1. Ga4Al2PSb5 (R3), -4.5% biaxial strain in the (10-10) plane: r²SCANh calculated smallest direct gap 0.501 eV
2. Sc6HfZrO2 (scandium hafnium zirconium oxide) (Cm): GGA-PBEsol elastic Debye temperature 394.3 K